Ta2AlC (P63/mmc, no. 194), interstitial Re atom (Re_{i}) / RPBE on r²SCAN geometries (remark: not checked against measurements) / solution energy (against bulk Re) 2.24 eV
monoclinic HfO2, Cu-Sn pair (Cu_{i}–Sn_{Hf}), in its lowest form at each charge / r2SCAN meta-GGA (remark: the supercell may bias an open shell's anisotropy; not checked against measurements) / slope of the formation energy with tensile biaxial strain in the (001) plane (charge +2, Fermi level at the valence band top) -106 meV/% / slope of the formation energy with tensile strain under uniaxial stress along [100] (charge +2, Fermi level at the valence band top) -32 meV/%
m-phase ZrO2 (P21/c) containing scandium at 6.25% and vanadium at 6.25% of all cations, stress-free, one quasi-random Zr28Sc2V2O64 cell / r2SCAN meta-GGA (remark: not checked against measurements) / energy relative to the polar Pca21 phase -40.7 meV per formula unit
ordered Ga0.5Al0.5Sb (P-4m2, no. 115), substitutional Pt impurity at the Al site (Pt_{Al}), an ordered alloy / DD-RSH-CAM (remark: a charge may not be stable; a further charge may be stable) / lowest stable charge -2 e
O-deficient, Sc-doped monoclinic Hf0.75Zr0.25O2 (P21/c), 6.25% of cation sites holding Sc and 1.56% of O sites empty for charge neutrality, stress-free, one quasi-random Hf23Zr7Sc2O63 cell / r2SCAN meta-GGA (remark: not checked against measurements) / energy relative to the polar Pca21 phase -58.3 meV per formula unit
SiCl3 adsorbed on Si-terminated NbSi2(10-12) precovered with 3.9 Si per nm², 1.53 nm² cell / rev-vdW-DF2 (remark: the surface itself rearranges; the search may have missed a lower arrangement of the layer) / net Bader charge on the adsorbate -0.23 e / work function change on adsorption 0.27 eV / highest harmonic wavenumber of the adsorbate 550 cm-1
zinc-blende GaAs (F-43m), Be on Ga's site next to Ga on As's site, charge -1, C3v symmetry, atom: the defect's Be, with 3 As as neighbours / r2SCAN meta-GGA / on-site force constant (stiffest axis, with all other atoms held) 9.35 eV/Å² / on-site force constant (middle axis, with all other atoms held) 9.35 eV/Å² / on-site force constant (softest axis, with all other atoms held) 2.77 eV/Å²
antiferrodistortive SrTiO3, substitutional Ru impurity at the Ti site (Ru_{Ti}), charge +1, spin 3/2, about C1 symmetry, nucleus: Ru with 6 O at 1.90 to 1.96 Å, part of the defect and with the most spin / HSE06 hybrid DFT (remark: some of the distortion may be the host's own) / net spin on the atom (in its Voronoi cell) 2.022 electrons / net s spin on the atom (in its PAW sphere) 0.008 electrons / net p spin on the atom (in its PAW sphere) 0.005 electrons / net d spin on the atom (in its PAW sphere) 2.004 electrons
gaseous CH3CH2N(CH3)CH3, 10 Pa in 100 Pa of N2 / unimolecular rate theory on ωB97M(2)//PBE0-D3(BJ) (remark: the same calculation in ωB97M-V missed its lab check on main-group rates) / log10 of an upper bound on the total one-step unimolecular decomposition rate in s⁻¹ (100 °C) -24.9 / log10 of an upper bound on the total one-step unimolecular decomposition rate in s⁻¹ (200 °C) -16.1 / log10 of an upper bound on the total one-step unimolecular decomposition rate in s⁻¹ (300 °C) -9.8 / log10 of an upper bound on the total one-step unimolecular decomposition rate in s⁻¹ (400 °C) -5.4 / temperature at which an upper bound on the total one-step unimolecular decomposition rate reaches 0.01 s⁻¹ 505 °C
gas-phase protolysis W((CH3)3CN)2(N(CH3)2)2 + CH3OH → W((CH3)3CN)2(N(CH3)2)(CH3O) + HN(CH3)2 / ωB97M-V//ωB97X-D3(BJ) / Eckart tunneling factor at the highest transition state (100 °C) 1.2 / Eckart tunneling factor at the highest transition state (200 °C) 1.1 / Eckart tunneling factor at the highest transition state (300 °C) 1.1 / Eckart tunneling factor at the highest transition state (400 °C) 1.1
rhombohedral YOF (R-3m), Si on O's site / DD-RSH-CAM (remark: an unsure finite-size correction) / zero phonon line (hole capture at charge +5) 5.25 eV / relaxation energy (hole capture at charge +5) 1.44 eV / mean phonon energy (hole capture at charge +5) 47 meV / lower bound on the Huang Rhys factor (hole capture at charge +5) 30.7 / classical barrier to nonradiative capture (hole capture at charge +5) 2.53 eV / emission peak if radiative (hole capture at charge +5) 3.81 eV
h-BN (P63/mmc), Be on B's site next to a vacancy of N, at the measured lattice, charge 0, atom: B with 2 N at 1.43 to 1.45 Å, 1.4 Å from the defect / PBEsol ΔSCF on r²SCAN geometries (remark: such values missed their lab check, which had only other elements) / core-level B 1s binding-energy shift (relative to the perfect crystal) 0.40 eV
Ti-segregated Cu(111)/Mo(110) coincidence interface, one solute atom per 1.11 nm², matched at 10:8 surface cells, rotated by 5.3°, Mo strained by 0.3% and -1.7% / RPBE (remark: not checked against measurements; an idealized interface, with no sites tried inside the Mo) / segregation energy from a substitutional site in bulk Cu (negative if bound) (most stable site) -0.57 eV
a-SiO2 capped with 2.1 trimethylsiloxy and 2.1 OH groups per nm², surface O atom (bonded to Si, and to Hf of the adsorbate; 3.2 Å below the adsorbate-free surface's top heavy atom) beside reacted Hf(OMe)4 (turned into C4H13HfO4 (with H from the slab, on O)), coverage 0.69 per nm² / HSE06 ΔSCF on r²SCAN+rVV10 geometries (remark: its lab check passed, but had no case like this; one small patch, and a learned potential made the glass; the surface is metastable, as it has a lower form; other products may be lower) / core-level O 1s binding energy (from the vacuum level of the adsorbate-free surface, calibrated to one measured line) 535.39 eV / core-level O 1s binding-energy shift (relative to the substrate's own line) -2.15 eV
Si(110):H with a single H on every topmost Si atom, O atom (in OH; bonded to H, and to Si of the surface; donating an H bond to O; one of 2 alike) of reacted H2O2 (split into 2 × OH (on Si)), coverage 0.80 per nm² / r²SCAN ΔSCF on r²SCAN+rVV10 geometries (remark: other products may be lower) / core-level O 1s binding energy (from the vacuum level of the adsorbate-free surface, calibrated to one measured line) 536.42 eV
diamond-cubic Ge (Fd-3m), In on Ge's site next to S on Ge's site, at the measured lattice, charge 0, spin 1/2, about C3v symmetry, nucleus: Ge with 4 Ge at 2.45 Å, 7.93 Å from the atom with the most spin, mean of 6 alike / PBEsol on HSE06 geometries (remark: the cell is far too small for this state; sensitive to the k-mesh) / net spin on the atom (in its Voronoi cell) 0.009 electrons
amorphous In-Zn oxide (In:Zn = 1:2), O atom (bonded to 2 In and 2 Zn at 1.94 to 2.20 Å), defect-free, quenched sample 3 / HSE06 on r²SCAN geometries (remark: such values missed their lab check; a learned potential made the glass) / quadrupole coupling C_Q of ¹⁷O -1.73 MHz
MoN (Pnma, no. 62), substitutional Be impurity at the Mo site (Be_{Mo}) / RPBE on r²SCAN geometries (remark: not checked against measurements; the perfect host can distort, which makes this less sure) / solution energy (against bulk Be and bulk Mo) 0.24 eV
monoclinic ZrO2 (P21/c, no. 14), Nb-Cl pair (Nb_{Zr}–Cl_{O}), in its lowest form at each charge / r2SCAN meta-GGA (remark: one charge would lose its carrier to a band; not checked against measurements) / transition level above valence band (0/-1) 4.16 eV / pressure coefficient of the transition level's height above the valence band (0/-1) 21 meV/GPa / pressure coefficient of the transition level's depth below the conduction band (0/-1) -20 meV/GPa
reaction HCl* → Cl* + H* on Si-terminated TaSi2(10-12) precovered with 5.9 Si per nm², 1.53 nm² cell / RPBE//rev-vdW-DF2 (remark: not checked against measurements; the search may have missed a lower arrangement of the layer) / reaction energy (each species adsorbed separately) -1.16 eV
the aqueous cleavage of the Hf-O bond of HfF3-OHf(OH)3 (a cluster model of HfO2) by HF, 3 further explicit waters, etchant at 1 mol/L, a path on which the metal first binds the new group / LC-ωPBE-D3(BJ)/SMD//B3LYP-D4 (remark: this method missed its lab check; the change with temperature is unreliable; the metal has fewer neighbors than in many solids, so may react far more easily than its film; the metal may hold too few waters; ωB97M-V's barriers on metals are below measured ones; forms with a further bridge, which can be much lower, were left out) / log10 of the Eyring rate per bond in s⁻¹ (80 °C, 1 mol/L of etchant) 3.1
rhombohedral LaAlO3, interstitial P atom (P_{i}) / r²SCAN with HSE06 band edges (remark: a lower state may be missing; r2SCAN misplaces the host's 4f levels; the host's gap may be too narrow) / transition level above valence band (+3/+1) 3.02 eV / transition level below conduction band (+3/+1) 2.30 eV / transition level above valence band (+1/-1) 3.70 eV / transition level below conduction band (+1/-1) 1.62 eV
fluorinated bixbyite In2O3(111) with 3.4 F/nm², ligand transfer F* + HBr → Br* + HF, which hands Br to a top In atom (originally bonded to 3 O and 3 F), 1.78 nm² cell / HSE06-D3(BJ)//r²SCAN+rVV10 (remark: r2SCAN+rVV10 missed its lab check on barriers; a barrierless path may exist; the reagent may bind far more strongly at the surface's O) / activation barrier (from the adsorbed state) 0.39 eV
Ga-Zn-O in the amorphous phase (Ga:Zn at. ratio 1:2), O atom (bonded to 3 Zn; 1.72 Å from the defect) at interstitial H (charge +1; as a hydroxyl; nearest metals Ga at 2.4 Å, Zn at 2.4 Å, Zn at 2.5 Å, Zn at 2.9 Å and Zn at 3.0 Å) / LAK on r²SCAN geometries (remark: such values missed their lab check; a learned potential made the glass; includes a lasting rearrangement of the glass) / quadrupole coupling C_Q of ¹⁷O 2.63 MHz